DFT results

With DFT-r2SCAN, we obtain for Y6AgIn3 (space group P21/m) a plasma frequency ωp of 1.56 eV, an rms band velocity at the Fermi level of 1.87 ×10⁵ m/s, a product of resistivity and mean free path of 41.5 ×10⁻¹⁶ Ω m², a lowest plasma frequency ωp of 1.35 eV, a maximum Drude plasma frequency of 1.76 eV and a ρ × λ (best axis) of 33.5 ×10⁻¹⁶ Ω m².